First-principles data

## TaC (space group #225), O randomly substituted for C, defect-to-lattice-site ratio 2.9:100, corresponding to 6% of the carbon positions
GGA-PBEsol results
density of states at the Fermi level: 0.31 states/(eV atom)

## Co (space group Fm-3m), free-standing 0.52 nm thick (100) film, 3 atomic layers
GGA-PBEsol results
density of states at the Fermi level: 1.58 states/(eV atom)

## AlRu (space group #221), substrate-free layer, 0.42 nm thick, parallel to the (110) plane, 2-atomic-layer-thick film
PBEsol + non-self-consistent spin-orbit coupling on rescaled r2SCAN geometries results
density of states at the Fermi level: 0.931 states/(eV atom)

## Cu (space group #225), substrate-free layer, 2.32 nm thick, parallel to the (100) plane, 13-atomic-layer-thick film
RPBE on rescaled r2SCAN geometries results
density of states at the Fermi level: 0.309 states/(eV atom)

## Al (space group #225), isolated [111] nanowire with a diameter of 1.58 nm, made, 85 atoms in one repeat length
RPBE on rescaled r2SCAN geometries results
density of states at the Fermi level: 0.474 states/(eV atom)

## Nb (space group #229), isolated [110] nanowire with a diameter of 1.09 nm, made, 24 atoms in one repeat length
PBEsol on rescaled r2SCAN geometries results
remark: functionals differ widely on its moments
density of states at the Fermi level: 0.904 states/(eV atom)

## CuAl2 (space group I4/mcm), free-standing 0.57 nm thick (110) film, 5 atomic layers, both faces Al-terminated and cut 1.35 Å above the next Al layer, with 4.9 N atoms/nm² adsorbed in an ordered layer on the top face
r²SCAN results
N(E_F) per atom of the conductor: 0.545 states/(eV atom)

## Al3Pd2 (space group #164), Al randomly substituted for Pd, defect-to-lattice-site ratio 6.0:100, corresponding to 15% of the palladium positions
GGA-PBEsol results
density of states at the Fermi level: 0.22 states/(eV atom)

## amorphous-phase Ir80B20, melt-and-quench method
r2SCAN on PBEsol geometries results
remark: a learned potential made the glass
N(E_F): 0.82 states/(eV atom)

## NiSi2 (space group #225), substrate-free layer, 1.14 nm thick, parallel to the (110) plane, 6-atomic-layer-thick film
RPBE on rescaled r2SCAN geometries results
density of states at the Fermi level: 0.229 states/(eV atom)

## AlNi (space group #221), N atoms dispersed at random in the lattice interstices, 11.8 defects per 100 lattice sites
GGA-PBEsol results
density of states at the Fermi level: 0.36 states/(eV atom)

## Rh (space group Fm-3m), free-standing 0.66 nm thick (111) film, 3 atomic layers, with 8 O atoms/nm² adsorbed in an ordered layer on the top face
PBEsol on rescaled r2SCAN geometries results
remark: functionals differ widely on its moments
N(E_F) per atom of the conductor: 1.72 states/(eV atom)

## TiN (space group #225), O randomly substituted for N, defect-to-lattice-site ratio 12.0:100, corresponding to 24% of the nitrogen positions
r2SCAN on PBEsol geometries results
density of states at the Fermi level: 0.43 states/(eV atom)

## RuSi (space group #221), isolated [100] nanowire with a diameter of 0.93 nm, made, Ru8Si8 per period, 16 atoms in total
PBEsol + non-self-consistent spin-orbit coupling on rescaled r2SCAN geometries results
remark: functionals differ widely on its moments; its moments gain little, and may vanish with more k-points
density of states at the Fermi level: 0.804 states/(eV atom)

## PtSi (space group Pnma), antisite disorder, long-range order parameter 0.90, where 1 is ordered and 0 random
LDA on PBEsol geometries results
remark: the perfect host distorts too
density of states at the Fermi level: 0.26 states/(eV atom)
per-atom energy increase over the pristine crystal: 0.085 eV atom⁻¹

## Ta (space group Im-3m), randomly placed interstitial B atoms, 12.0 per 100 lattice sites
GGA-PBEsol results
density of states at the Fermi level: 0.97 states/(eV atom)

## amorphous-phase W80P20, melt-and-quench method
LDA on PBEsol geometries results
remark: a learned potential made the glass
N(E_F): 0.65 states/(eV atom)

## Os (space group P63/mmc), free-standing 1.08 nm thick (0001) film, 5 atomic layers
r²SCAN results
density of states at the Fermi level: 1.08 states/(eV atom)

## ScAl3 (space group #221), substrate-free layer, 1.02 nm thick, parallel to the (100) plane, 5-atomic-layer slab, Al termination on both surfaces, ordered N overlayer adsorbed on the upper one at a coverage of 6 atoms/nm²
RPBE on rescaled r2SCAN geometries results
N(E_F) per atom of the conductor: 0.326 states/(eV atom)

## NiSi (space group Pnma), randomly placed Pt atoms on Ni sites, 6.2 per 100 lattice sites, or 12% of the Ni sites
GGA-PBEsol results
density of states at the Fermi level: 0.28 states/(eV atom)

## Al3Ni2 (space group #164), Al randomly substituted for Ni, defect-to-lattice-site ratio 6.0:100, corresponding to 15% of the nickel positions
LDA on PBEsol geometries results
density of states at the Fermi level: 0.23 states/(eV atom)

## WSi2 (space group #139), substrate-free layer, 0.59 nm thick, parallel to the (101) plane, 6-atomic-layer slab, Si-terminated on both sides, unrelaxed spacing of 0.99 Å to the subsurface W layer
PBEsol on rescaled r2SCAN geometries results
density of states at the Fermi level: 0.742 states/(eV atom)

## Ru (space group #194), substrate-free layer, 0.85 nm thick, parallel to the (0001) plane, 4-atomic-layer-thick film
RPBE on rescaled r2SCAN geometries results
density of states at the Fermi level: 1.42 states/(eV atom)

## VSi2 (space group #180), vacancies created by randomly removing Si atoms, defect-to-lattice-site ratio 3.2:100, corresponding to 5% of the silicon positions
LDA on PBEsol geometries results
density of states at the Fermi level: 0.50 states/(eV atom)